Q: What does r2SCAN+rVV10 give for the reaction C4H9S* + H2 → BuSH + H* at a full inhibitor layer of butanethiol (bound by BuSH + OH* → C4H9S* + H2O; 3.1 per nm²) on amorphous Ta2O5 with 4.7×10¹⁴ OH/cm² (1.27 nm² supercell) (remark: one patch of a glass that a learned potential made; the slab has a lower form)?
A: The length of the new H-Ta bond in the product is 1.76 Å.